Calculated properties

reaction SiHCl3* → SiCl3* + H* on Si-terminated tetragonal MoSi2(112) precovered with 3.6 (Cp) per nm², 1.65 nm² cell by RPBE//rev-vdW-DF2 (remark: the barrier may be too high, as the path starts above the reactants' lowest state; the layer rearranges into a higher form than its reference, and a lower one may exist; the search may have missed a lower arrangement of the layer; the barrier may be too low, as DFT didn't follow the whole path) → transition-state level on the energy profile, with the gas-phase reactant as zero 2.66 eV